Simulation summary

A substitutional Zn impurity at the Tl site (ZnTl) (site 5 of 5) in trigonal Li6CdTl5 [No. 156] (1 out of 15) was studied in GGA-PBEsol, where its substitution energy equals 0.38 eV.

tetragonal PtNiGa2 [No. 123] was studied in GGA-PBE, where its calculated band gap equals 0.00 eV.

A substitutional As impurity at the N site (AsN) in hexagonal NbW2CN2 [No. 187] (1 out of 8) was studied in rev-vdW-DF2 (remark: doubtful: it includes the strain energy of another functional's geometry), where its substitution energy equals 4.92 eV.

Within PBE+D3(BJ), MoOS [P4/nmm] is found to have a density of states within about 0.2 eV of the Fermi level of 0.565 states/eV per atom.

Within GGA-PBE, In substituting for Ge (site 3 of 3) in Ge3Si3N8 [Cc] (1 in 6) is found to have a lattice constant a of 8.169 Å, a lattice constant b of 14.27 Å, a lattice constant c of 5.827 Å, a mean distance from the doped site to its 4 nearest neighbours of 2.068 Å and a change in volume per atom of 3.495 %.

orthorhombic Hf2Zr3C2N3 [No. 71] was studied in PET-OMAD-S (machine-learned potential) (remark: without LO-TO splitting), where its highest zone-center phonon equals 602 cm-1.

Within GGA-PBEsol, the orthorhombic HfTi3N2(010) surface [No. 38] (10.4 Å thin film) is found to have a density of states within about 0.2 eV of the Fermi level of 0.749 states/eV per atom.

Within HSE, the (10-10) surface of In6PN5 [P31m] (5.5 Å film) is found to have a calculated band gap of 1.47 eV.

Within PBE+D3(BJ), a nanosheet of rhombohedral Pt3SeS5 [No. 146] (2-layer-thick film) (remark: doubtful) is found to have an electron affinity of 4.96 eV.

Within GGA-PBEsol, rhombohedral Y3Sc4N7 [No. 160] is found to have a bulk modulus of 191 GPa.

The (100) face of tetragonal CsPbBr3 (caesium lead bromide) [No. 140] (12.5 Å thin film) was studied in DFT-LDA, where its electron affinity equals 4.11 eV.

Within GGA-PBEsol, the neutral Ge self-interstitial (Ge_i) in trigonal Ge (germanium) [No. 164] (36-atom simulation cell) is found to have a largest shift of a host atom of 0.110 Å.

The (111) surface of AuBi2 [Fm-3m] (16.4 Å film) was studied in GGA-PBE (remark: doubtful), where its density of states within about 0.2 eV of the Fermi level equals 0.479 states/eV per atom.

Within PW91, cubic Nb6BiSb [No. 200] is found to have a density of states within about 0.4 eV of the Fermi level of 0.605 states/eV per atom and an energy of mixing from Nb3Sb and Nb3Bi in the Pm-3n structure of 3.170 meV/atom.

The (11-20) surface of MgLu [P-6m2] (8.2 Å film) was studied in GGA-PBE (remark: doubtful: it includes the strain energy of another functional's geometry), where its surface energy equals 0.85 J/m2.

A neutral Al vacancy in GaAlNP [Pmm2] (32-atom cell) was studied in GGA-PBEsol (remark: doubtful), where its density of states within about 0.4 eV of the Fermi level equals 0.151 states/eV per atom.